F-substituted 2H-MoSe2 (P63/mmc, 2.08% of Se replaced, N_F = 6.7×10²⁰ cm⁻³), bulk layered crystal, periodic array of neutral dopants, at the undoped r2SCAN+rVV10 lattice, site symmetry m, no spin-orbit coupling
functional: TASK on r2SCAN+rVV10 geometries
remark: not checked against measurements; another form is close in energy, and other methods may prefer it
calculated average energy above Ev of the dopant-induced gap band in the majority-spin channel: 0.39 eV
calculated onset of the in-gap majority-spin impurity band (VBM set to zero): 0.36 eV
calculated in-gap impurity band (IB) upper edge for majority spin (VBM = 0): 0.41 eV
occupancy of the majority-spin in-gap impurity band: 100 %
degree of localisation on F of the majority-spin impurity band in the gap: 5 %
contribution of the atoms neighboring F to the majority-spin in-gap impurity band: 63 %